First-principles data

DFT-PBE predicts that GdH₃O₃ (space group P6₃/m, No. 176) (+0.5% biaxial strain parallel to (0001)) has a largest local magnetic moment (spin contribution) of 6.792 μB, a strain energy per atom of 0.005 meV atom⁻¹ and a mean in-plane stress (negative in compression) of 0.475 GPa.